Simulation summary

| Crystal | Symmetry | Case | Theory | Remark | a_iso(⁹¹Zr) [MHz] |
|---|---|---|---|---|---|
| monoclinic ZrO2 | P21/c | interstitial H next to interstitial H, charge -1, spin 1/2, about C1 symmetry, nucleus: Zr with 7 O at 2.06 to 2.28 Å, 3.32 Å from the atom with the most spin | r2SCAN on HSE06 geometries | hardly checked against measurements for such a metal; this charge is never the stable one; much of the isotropic part may be the PAW potential's error; the isotropic part is numerically unsure by about 3 MHz; the orbital term is left out, and may be large; the isotropic part lacks core polarization; in a test radical the isotropic part was over 25% off the all-electron value | 7.46 |